First-principles data

At the r2SCAN level, Cr₂Ru₅Ir [I4/mmm] (remark: not the ground state; doubtful: the cell and its end members may not have kept one structure) shows an energy of mixing ΔE_mix (reference states: CrIr₃ and CrRu₃, both in space group Pm-3m) of -1.576 meV per atom.